Simulation summary

| formula | space group | functional | result |
|---|---|---|---|
| Mn-Ga compound MnGa | Pmma | r2SCAN meta-GGA | density 7.31 g/cm³; energy above competing phases 23 meV/atom; cohesive energy 3.25 eV/atom; states at Fermi level 0.40 per eV per atom |
| K3Na2SiP3(001) surface | Cmce | r2SCAN meta-GGA | ionization potential 2.00 eV |